Simulation summary

A (010)-oriented surface of NbTiSi4 (space group Amm2) (7.0 Å film) was studied in DFT (r2SCAN), where its WF equals 4.66 eV.

Within rev-vdW-DF2, a (11-20)-oriented surface of AlIn2P2As (space group P3m1) (4.2 Å film) is found to have a calculated band gap Eg of 1.83 eV.

A sheet of r-BN (space group R3m) (3 layers) was studied in DFT (LDA), where its effective mass of electrons equals 0.49 m₀.

Within DFT (PBE), a neutral Hf vacancy (VHf) in a sheet of HfS2 (36-atom cell) is found to have a WF of 6.62 eV.